According to vdW-DF2, the (11-20) surface of FrScSe2 (space group P63/mmc) (8.0 Å film) has an ionization potential (IP) of 4.27 eV.

According to HISS, a sheet of Nb3TeCl7 (space group P-3m1) (number of layers: 1) (remark: doubtful) has an ionization potential (IP) of 6.35 eV.

According to r2SCAN, the (1 1 0) surface plane of Ti2La2O7 (space group C2/m) (5.8 Å thin film) has an ionization potential (IP) of 6.29 eV.

At the HSE06 level, the (1 0 0) surface plane of matlockite-type BaFI (space group P4/nmm) (4.6 Å thin film) shows an ionization potential (IP) of 7.11 eV.

At the HSE06 level, a sheet of TlAuBr4 (space group C2/m) (2L) shows an ionization potential (IP) of 7.26 eV.

According to r²SCAN+D3(BJ)-ATM, the (1 0 0) surface plane of AlZnNO (space group Pca21) (5.5 Å thin film) has an ionization potential (IP) of 5.63 eV.

At the LDA level, the (0 1 0) surface plane of Pb3SeTe2 (space group Pmmn) (9.5 Å thin film) shows an ionization potential (IP) of 4.91 eV.

According to HISS+SOC, a sheet of Bi2S2Te (space group R-3m) (number of layers: 1) has an ionization potential (IP) of 6.46 eV.

At the r2SCAN level, the (010) surface of HgZn3Te4 (space group Cm) (8.7 Å film) shows an ionization potential (IP) of 5.38 eV.

According to HSE06, the (11-20) surface of Eu2O2S (space group P-3m1) (3.8 Å film) has an ionization potential (IP) of 5.23 eV.

At the r²SCAN+rVV10 level, the (010) surface of InGaNAs (space group Cm) (7.4 Å film) shows an ionization potential (IP) of 4.72 eV.

According to HSE06, the (0 0 1) surface plane of FeSeS (space group P213) (8.3 Å thin film) has an ionization potential (IP) of 5.88 eV.

At the LDA level, a sheet of HgB2C8N8 (space group P-3m1) (2L) shows an ionization potential (IP) of 9.74 eV.

According to LDA, the (11-20) surface plane of ZnHg3CdTe5 (space group R3m) (6.8 Å thin film) has an ionization potential (IP) of 5.21 eV.

At the r²SCAN+rVV10 level, a sheet of CoTeMoO6 shows an ionization potential (IP) of 6.49 eV.

At the WC level, the (0 1 0) surface plane of BiSnSe3 (space group P21/m) (8.1 Å thin film) shows an ionization potential (IP) of 4.78 eV.